Formula, Space group, Theory, Result
BiRuAl2O6, R3, PBEsol, electronic DOS in a window of about ±0.2 eV centered on the Fermi energy 0.431 states/eV per atom; degree of spin polarisation around EF -92.63 %; maximum atom-resolved spin moment 0.746 Bohr magnetons
SnReSTe3, P3m1, rev-vdW-DF2, electronic DOS in a window of about ±0.2 eV centered on the Fermi energy 0.634 states/eV per atom